First-principles data

Within SOGGA, substitutional N on the O site in Nb₂O₂F₃ (C2/c) (on 1 of 8 sublattice sites) is found to have an electronic density of states near the Fermi level (within about 0.4 eV) of 0.352 states/eV per atom.

Within OFR2, Fe₆Ga₂N (P4/mmm) is found to have an electronic density of states near the Fermi level (within about 0.4 eV) of 0.731 states/eV per atom, a spin polarization P close to the Fermi level of -20.83 % and a max. atomic spin moment ms of 2.488 μB.

Substitutional Sn on the Ge site in Cu₂GeS₂Se (Imm2) (on 1 of 5 sublattice sites) was studied in r²SCAN+D3(BJ)-ATM, where its electronic density of states near the Fermi level (within about 0.4 eV) equals 0.077 states/eV per atom.

Ca4In2O (I41/amd) was studied in DFT (LDA), where its electronic density of states near the Fermi level (within about 0.4 eV) equals 0.356 states/eV per atom.

The neutral Ba vacancy in BaCu₂P₂ (P4/nmm) (30-atom host supercell) was studied in optPBE-vdW, where its electronic density of states near the Fermi level (within about 0.4 eV) equals 0.431 states/eV per atom.

La₂GaAl₇ (P-4m2) was studied in WC, where its electronic density of states near the Fermi level (within about 0.4 eV) equals 0.488 states/eV per atom.

Within DFT-PBEsol, the neutral Zn vacancy (site 1 of 3) in MgAu₆Zn₅ (C2/m) (24-atom host supercell) (remark: doubtful) is found to have an electronic density of states near the Fermi level (within about 0.4 eV) of 0.248 states/eV per atom.

The neutral Pt vacancy (5-fold site) in Ca₂Pt₃PdSi₄ (C222) (30-atom host supercell) was studied in r²SCAN+SOC, where its electronic density of states near the Fermi level (within about 0.4 eV) equals 0.411 states/eV per atom.

A neutral Cu-on-Mg antisite in Mg₃Y₃AgCuZn (P-6) (27-atom host supercell) was studied in DFT (r2SCAN), where its electronic density of states near the Fermi level (within about 0.4 eV) equals 0.773 states/eV per atom.

Nb₅S₂ (P-1) was studied in r²SCAN+D3(BJ), where its electronic density of states near the Fermi level (within about 0.4 eV) equals 0.656 states/eV per atom.

Ag₈Al₃ (C2/m) was studied in rev-vdW-DF2, where its electronic density of states near the Fermi level (within about 0.4 eV) equals 0.272 states/eV per atom.

L12 ScGa3 (Pm-3m) was studied in vdW-DF2 (remark: doubtful), where its electronic density of states near the Fermi level (within about 0.4 eV) equals 0.361 states/eV per atom.

Substitutional Mn on the vanadium site in Ti₂VMoC₄ (R3m) (on 1 of 4 sublattice sites) was studied in r²SCAN+rVV10, where its electronic density of states near the Fermi level (within about 0.4 eV) equals 0.326 states/eV per atom, its spin polarization P close to the Fermi level equals 5.66 % and its max. atomic spin moment ms equals 2.541 μB.

Within hybrid DFT (HSE06), the neutral Te vacancy (site 7 of 7) in TiMo₃STe₇ (Pm) (24-atom host supercell) is found to have an electronic density of states near the Fermi level (within about 0.4 eV) of 0.318 states/eV per atom.

Within r²SCAN+SOC, Y substituting for Gd in GdCoC (P42/mmc) (25% Y) is found to have an electronic density of states near the Fermi level (within about 0.4 eV) of 0.487 states/eV per atom, a total spin moment ms of the cell of 24.36 μB, a max. atomic spin moment ms of 6.725 μB and a maximum magnitude of the site-projected orbital moment of 0.027 μB.

Within DFT (r2SCAN), substitutional As on the Si site (site 1 of 2) in CaLaAg₄Si₄ (P4/mmm) (on 1 of 16 sublattice sites) is found to have an electronic density of states near the Fermi level (within about 0.4 eV) of 0.259 states/eV per atom.

Within DFT-PBEsol, a neutral Al vacancy (next to 8 Al, 3 Ti and 1 W) in TiWAl6 (C2/m) (24-atom cell) is found to have an electronic density of states near the Fermi level (within about 0.4 eV) of 0.409 states/eV per atom.

Within N12, Mn5FeNi4 (P4/m) is found to have an electronic density of states near the Fermi level (within about 0.4 eV) of 0.978 states/eV per atom, a spin polarization P close to the Fermi level of -6.89 % and a max. atomic spin moment ms of 3.459 μB.

Within DFT-PBEsol, the neutral Ag self-interstitial in Au₆AgSn (P-6m2) (24-atom host supercell) is found to have an electronic density of states near the Fermi level (within about 0.4 eV) of 0.273 states/eV per atom.

YCo2SiP (I4mm) was studied in HSEsol, where its electronic density of states near the Fermi level (within about 0.4 eV) equals 0.291 states/eV per atom, its spin polarization P close to the Fermi level equals 6.59 % and its max. atomic spin moment ms equals 0.912 μB.

CaLa₂Cu₂Al₇ (C2/m) was studied in AM05, where its electronic density of states near the Fermi level (within about 0.4 eV) equals 0.428 states/eV per atom.

Within hybrid DFT (HSE06), Ga substituting for Sn in PdAuSn4 (P4/mmm) (1 in 16) is found to have an electronic density of states near the Fermi level (within about 0.4 eV) of 0.349 states/eV per atom.

Substitutional Sr on the Ba site in NaBaNb₂O₆ (P4/mmm) (16.7% Sr substitution) was studied in DFT (r2SCAN), where its electronic density of states near the Fermi level (within about 0.4 eV) equals 0.169 states/eV per atom.

Within r²SCAN+rVV10, Tl substituting for Al in ScFe2Al4 (I4/mmm) (1 in 16) is found to have an electronic density of states near the Fermi level (within about 0.4 eV) of 0.510 states/eV per atom, a spin polarization P close to the Fermi level of -16.44 %, a total spin moment ms of the cell of 17.4 μB and a max. atomic spin moment ms of 2.454 μB.